{"formula": "AlGaP2S8", "sg": "P222", "xc": "r²SCAN", "na": 1.986, "refractive index nb (E ∥ b)": 2.074, "index of refraction for c-polarized light": 1.915}
{"formula": "defect chalcopyrite Ga2HgS4", "xc": "r²SCAN", "no": 2.483, "index of refraction for c-polarized light": 2.419, "observed": "refractive index = 2.6592 (at 549.5 nm, in the basal plane, 298 K), refractive index = 2.5549 (at 600.9 nm, along c, 298 K)"}
{"formula": "Ag2KPS4", "sg": "I-42m", "xc": "r²SCAN", "no": 2.362, "index of refraction for c-polarized light": 2.214}
{"formula": "MgSnP2", "sg": "I-42d", "xc": "r²SCAN", "no": 2.826, "index of refraction for c-polarized light": 2.917}
{"formula": "SnMgAg2S4", "sg": "I-4", "xc": "r²SCAN", "no": 2.435, "index of refraction for c-polarized light": 2.401}
{"formula": "GaMg2AgTe4", "sg": "I-42m", "xc": "r2SCAN and r2SCAN+rVV10", "no": 2.616, "index of refraction for c-polarized light": 2.563}
{"formula": "Sr2SiSe4", "sg": "Ama2", "xc": "r²SCAN", "na": 2.261, "refractive index nb (E ∥ b)": 2.223, "index of refraction for c-polarized light": 2.286}
{"formula": "Zn2CaTeO6", "sg": "R3", "xc": "r²SCAN", "no": 1.966, "index of refraction for c-polarized light": 1.925}
{"formula": "GaPO2S2", "sg": "C2", "xc": "r²SCAN", "refractive index with the optical electric field at polar angle 30° from the z-axis and azimuthal angle 180° from the x-axis": 1.858, "refractive index nb (E ∥ b)": 1.886, "refractive index with the optical electric field at polar angle 60° from the z-axis and azimuthal angle 0° from the x-axis": 1.995}
{"formula": "BeGeP2", "sg": "I-42d", "xc": "r²SCAN", "no": 3.096, "index of refraction for c-polarized light": 3.088}
{"formula": "AuAg3S2", "sg": "R32", "xc": "r²SCAN", "no": 2.679, "index of refraction for c-polarized light": 2.811}
{"formula": "In2S3", "sg": "Cm", "xc": "r²SCAN", "refractive index with the optical electric field at polar angle 1° from the z-axis and azimuthal angle 180° from the x-axis": 2.467, "na": 2.675, "refractive index nb (E ∥ b)": 2.704, "observed": "In2S3 (γ, P-3m1): refractive index = 2.84 (300 K, Sb-doped)"}
{"formula": "NbCu2NaS4", "sg": "Ama2", "xc": "r²SCAN", "na": 2.152, "refractive index nb (E ∥ b)": 2.052, "index of refraction for c-polarized light": 2.357}
{"formula": "PbZrO3", "sg": "Cm", "xc": "r²SCAN", "refractive index with the optical electric field at polar angle 54° from the z-axis and azimuthal angle 180° from the x-axis": 2.313, "refractive index with the optical electric field at polar angle 36° from the z-axis and azimuthal angle 0° from the x-axis": 2.358, "refractive index nb (E ∥ b)": 2.372, "observed": "PbZrO3 (Pbam): refractive index = 2.18 (at 589 nm, middle principal value)"}
{"formula": "CdS", "sg": "P63mc", "xc": "r²SCAN", "no": 2.330, "index of refraction for c-polarized light": 2.336, "observed": "CdS (hexagonal, P63mc): refractive index = 2.32 (single crystal, at 1150 nm, in the basal plane); CdS (hexagonal, point group 6mm, P63mc): refractive index = 2.477 (single crystal, at 633 nm, along c)"}
{"formula": "MgCdO2", "sg": "I-42d", "xc": "r²SCAN", "no": 1.968, "index of refraction for c-polarized light": 1.971}